Calculated properties

[r²SCAN+rVV10] isolated Ir adatom on strained Cu(100) (in-plane εxx = εyy = −3%): minimum adatom–Cu distance in the ground-state adsorption geometry = 2.39 Å, adatom height at the lowest-energy site, relative to the outermost atom of the clean surface = 1.65 Å, Bader charge in the most favourable adsorption site = -0.49 e, Hirshfeld spin moment (absolute value) of the adsorbed atom at its global-minimum adsorption site = 0.57 μB